First-principles data

* TiAl5 (space group P6_322): r²SCAN shear elastic modulus 49 GPa, modulus of elasticity in tension 127 GPa